CdI2-type platinum diselenide, +2.4% equibiaxial strain in (0001) | DFT (LDA) | density of states within about 0.2 eV of the Fermi level: 0.242 states/eV per atom | energy relative to the unstrained cell: 13.90 meV/atom | mean in-plane stress, positive in tension: 4.972 GPa
CuIn₂ (Cmmm) | rev-vdW-DF2 | density of states within about 0.2 eV of the Fermi level: 0.346 states/eV per atom
TaNbN2 (C2/m), +3% shear strain between [001] and [010] | DFT (r2SCAN) | density of states within about 0.2 eV of the Fermi level: 0.302 states/eV per atom | energy relative to the unstrained cell: 4.841 meV/atom | shear stress: 4.751 GPa
NiSi2 (Fm-3m) | SCAN | density of states within about 0.2 eV of the Fermi level: 0.282 states/eV per atom | mean Fermi velocity: 6.920 10⁵ m/s
Pt₄GeSi₃ (Pm) | r²SCAN+rVV10 | density of states within about 0.2 eV of the Fermi level: 0.219 states/eV per atom
Ca₂NiVO₆ (P4/mmm) | DFT (PBE) (remark: doubtful) | density of states within about 0.2 eV of the Fermi level: 0.145 states/eV per atom
Sr₂IrO₂S₂ (Imm2) | DFT (r2SCAN) | density of states within about 0.2 eV of the Fermi level: 0.262 states/eV per atom | spin polarisation near the Fermi level: -66.68 % | largest spin moment on one atom: 0.569 μB
HfZrTi2Si4 (Pmmm) | DFT (r2SCAN) | density of states within about 0.2 eV of the Fermi level: 0.500 states/eV per atom
Hf₅CN₄ (R-3m), +1% equibiaxial strain in (0001) | DFT (PBEsol) | density of states within about 0.2 eV of the Fermi level: 0.294 states/eV per atom | energy relative to the unstrained cell: 3.534 meV/atom | mean in-plane stress, positive in tension: 5.064 GPa
ZrW2Mo (P2/m) | DFT (PBEsol) | density of states within about 0.2 eV of the Fermi level: 0.782 states/eV per atom | mean Fermi velocity: 4.964 10⁵ m/s
Ru₂PtNi (P2/m) | DFT (PBEsol) | density of states within about 0.2 eV of the Fermi level: 1.552 states/eV per atom | mean Fermi velocity: 2.992 10⁵ m/s
In₂PSb (R-3m), +2% equibiaxial strain in (0001) | LAK | density of states within about 0.2 eV of the Fermi level: 0.445 states/eV per atom | mean Fermi velocity: 7.657 10⁵ m/s
Mo2Ir (Fm-3m) | DFT (PBE) | density of states within about 0.2 eV of the Fermi level: 1.021 states/eV per atom | mean Fermi velocity: 3.652 10⁵ m/s
α-SnO (P4/nmm) | DFT (LDA) | density of states within about 0.2 eV of the Fermi level: 0.059 states/eV per atom
AuAg₂CuIn (R3m), at 2 GPa | DFT (PBEsol) (remark: doubtful) | density of states within about 0.2 eV of the Fermi level: 0.266 states/eV per atom
Li₄AgInPb₂ (R-3m) | DFT (PBEsol) | density of states within about 0.2 eV of the Fermi level: 0.324 states/eV per atom
Hf₄VC₅ (R-3m), same cell size and shape as Ta₄VC₅ | optB88-vdW | density of states within about 0.2 eV of the Fermi level: 0.270 states/eV per atom
TaWTe₄ (P-6m2), strained +1.5% in shear between [1-100] and [0001] | rev-vdW-DF2 | density of states within about 0.2 eV of the Fermi level: 0.545 states/eV per atom | energy relative to the unstrained cell: 0.342 meV/atom | shear stress: 0.275 GPa
TiVS₃Se (P3m1) | r²SCAN+rVV10 | density of states within about 0.2 eV of the Fermi level: 0.162 states/eV per atom | spin polarisation near the Fermi level: -24.06 % | largest spin moment on one atom: 1.042 μB
Ni₂SSe (P-6m2), at 3 GPa | DFT (PBEsol) | density of states within about 0.2 eV of the Fermi level: 0.605 states/eV per atom | mean Fermi velocity: 3.889 10⁵ m/s
NbW₂CN₂ (P3m1) | DFT (PBE) | density of states within about 0.2 eV of the Fermi level: 0.315 states/eV per atom
AgCuPdSb (F-43m), on the lattice of AgCuPdAl | DFT (PBEsol) | density of states within about 0.2 eV of the Fermi level: 0.234 states/eV per atom | mean Fermi velocity: 9.988 10⁵ m/s
Ti₂BiAlO₆ (P4/mmm), at 10 GPa | SCAN | density of states within about 0.2 eV of the Fermi level: 0.084 states/eV per atom
Ta₃WTiC₅ (Imm2) | WC | density of states within about 0.2 eV of the Fermi level: 0.342 states/eV per atom